compound & space group & system & method & energy relative to the unstrained cell [meV/atom] & uniaxial stress, positive in tension [GPa] \\
\hline
Sn3Ge2 & P4/mbm, tetragonal & under uniaxial strain of -0.5% in the [110] direction & GFN1-xTB (tight binding) & 0.107 & -0.388 \\